* Fe19Ga3GeTe4 [Pmm2]: r2SCAN meta-GGA E_f -0.02 eV per atom
* orthorhombic Pb3Ru3O10 [#44]: r2SCAN meta-GGA E_f -1.25 eV per atom
* orthorhombic Mg2TlSn2As5 [#21]: r2SCAN+rVV10 E_f -0.30 eV per atom
* hexagonal Co3Ni5 [#187]: r2SCAN meta-GGA E_f 0.01 eV per atom
* tetragonal NaAlSe2 [#140]: r2SCAN+rVV10 E_f -1.20 eV per atom
* trigonal Cd(OH)F (cadmium hydroxyfluoride) [#164]: r2SCAN+rVV10 E_f -1.64 eV per atom
* tetragonal Pb15PtS32 [#79]: HSE06 hybrid DFT E_f -0.31 eV per atom
* cubic Hf3ZrC3N [#221]: r2SCAN meta-GGA E_f -1.32 eV per atom